Simulation summary

According to r2SCAN+rVV10, Rh(100) + 20.9 H/nm² (adsorbed on the bare surface) (lateral cell area of 1.15 nm²) (remark: its electronic state is in doubt; r2SCAN+rVV10's magnetism here may be an artefact) has a q_Rh from Bader analysis before modification, averaged over surface Rh that will bond to 3 added H of -0.04 e, a mean QTAIM (Bader) atomic charge of surface Rh in the modified surface, 3 added H attached of 0.14 e, a mean Rh–Rh back-bond length before modification, for back bonds that stay intact, surface Rh bonded to 3 of the added H of 2.650 angstrom and an average length of the unbroken Rh–Rh back bonds after surface modification, for surface Rh atoms with 3 added H attached of 2.678 angstrom.
At the rev-vdW-DF2 level, (CH3)3CNH2 adsorbed on Mo(110) precovered with 10.7 NH per nm² (1.12 nm² cell) shows a shortest adsorbate-to-substrate N–Mo bond distance of 2.48 angstrom, a longest C-C bond length in the adsorbate of 1.54 angstrom and a C–N bond length in the adsorbate of 1.50 angstrom.
According to GGA-PBEsol, a 4-atom Al cluster on bare RuO2(110) (lowest form found, unreacted with the surface) (remark: the same calculation in r2SCAN+rVV10 missed its lab check; a larger cell may hold a lower, longer shape; rests on an intact structure that is metastable against reacting with the surface; the slab's magnetism may be an artefact) has an average adatom–adatom binding energy per atom of the cluster, isolated-adatom reference (positive = attractive) of 0.27 eV, a dissociation energy for loss of one atom as an isolated adatom of 0.38 eV, a per-atom energy with the bulk metal as zero of -1.02 eV, an average energy per atom needed to remove all atoms of the cluster from the surface to vacuum as free atoms of 4.83 eV and an energy required to break up into separate 2- and 2-atom clusters on the surface of -1.11 eV.
At the PBEsol on HSE06 geometries level, Ge on Al's site next to Ge on Al's site in alpha-Al2O3 (R-3c) (charge -1, spin 1/2, about C1 symmetry, nucleus: O with 3 Al at 1.82 to 1.94 Å and 1 Ge at 2.04 Å, 2.04 Å from the atom with the most spin) (remark: this charge is never the stable one) shows a ¹⁷O hyperfine coupling (Axx + Ayy + Azz)/3 of -141 MHz, a ¹⁷O anisotropic HFCC A_aniso (A∥ = A_iso + 2A_aniso) of -24.0 MHz, an eQV_zz/h at the ¹⁷O nucleus of 2.08 MHz and a spin density integrated over the atom's Voronoi cell of 0.152 electrons.
At the LAK ΔSCF on r2SCAN geometries level, an O atom (neighbours Ga at 1.90 Å (which has 5 O), Zn at 1.95 Å (4 O), In at 2.13 Å (5 O), Zn at 2.48 Å (4 O); 2.6 Å from the defect) at an O vacancy holding two H (charge 0; as two H on metals; the missing O was bonded to 3 In and 1 Zn; nearest metals Zn at 2.3 Å, In at 2.3 Å, In at 2.4 Å, In at 2.5 Å and In at 3.0 Å) in amorphous 1:3:6 indium-gallium-zinc oxide (remark: not checked against measurements; a learned potential made the glass) shows an O 1s XPS binding energy shift vs. the mean over O atoms in the defect-free film of -0.36 eV.
According to HSE06 on r2SCAN geometries, an O atom (bonded to 2 In and 2 Zn at 1.91 to 2.26 Å) in indium zinc oxide (amorphous, 2 In per 1 Zn) (undefected host, quenched structure no. 5) (remark: such values missed their lab check; a learned potential made the glass) has a ¹⁷O C_Q of -2.14 MHz.
At the HSE06 hybrid DFT level, iron at an interstitial site (Fe_i) in ferroelectric lithium metatantalate (R3c) (remark: a lower state may be missing; the guest may have taken a host atom's site; this method missed its lab check on levels) shows a PL FWHM (300 K, hole capture, initial charge +2) of 0.69 eV.
At the r2SCAN meta-GGA level, an O atom (bonded to 1 Ga and 2 Zn; 3.08 Å from the defect) at interstitial H (charge +1; as a hydroxyl; nearest metals Zn at 2.4 Å, Ga at 2.5 Å, In at 2.7 Å, In at 2.7 Å and In at 3.0 Å) in amorphous 5:1:6 indium-gallium-zinc oxide (remark: not checked against measurements; a learned potential made the glass; includes a lasting rearrangement of the glass; without the cell's charged background, about 0.2 eV higher per unit of positive charge; with the core hole its sign may differ) shows an initial-state O 1s core-level binding energy shift relative to the O average in the defect-free film of -0.27 eV and an O 1s binding energy shift in the initial-state approximation, relative to the same atom without the defect of 0.02 eV.
According to r2SCAN-D4/SMD//B3LYP-D4, the aqueous reaction NH2OH + Ge(GeH3)4 → Ge(GeH3)3(ONH2) + GeH4 (undissociated molecules at 1 mol/L in pure water, no explicit solvent) (remark: checked against only a few measurements) has a free energy of reaction ΔGr (T = 25 °C) of 26.1 kJ mol⁻¹.
At the PBEsol on HSE06 geometries level, a copper–lanthanum defect pair (Cu_i–La_Hf) in m-hafnium(IV) oxide (charge -1, spin 1/2, about C1 symmetry, nucleus: Hf with 7 O at 2.03 to 2.29 Å, 4.31 Å from the atom with the most spin) (remark: this charge is never the stable one) shows a spin density integrated over the atom's Voronoi cell of 0.024 electrons.
At the ωB97X-D3(BJ) level, the gas-phase protolysis VOCl3 + HI → VOCl2I + HCl shows a new V–I bond length in the first product of 2.47 angstrom, a Mayer bond order between the newly bonded V and I atoms in the first product of 1.25, a V Hirshfeld charge (first product) of 0.39 e, a H–Cl internuclear separation for the new bond in the second-listed product of 1.28 angstrom and a Mayer bond order of the second product's new hydrogen–chlorine bond of 0.99.
According to r2SCAN+rVV10//rev-vdW-DF2, the reaction CH3N(CH3)CH2CHN(CH3)CH3* → CH3N(CH3)CH2CH* + N(CH3)2* on Co/Si-terminated CoSi2(110) (remark: not checked against measurements) has a reaction energy at infinite separation of the adsorbed species of -1.00 eV.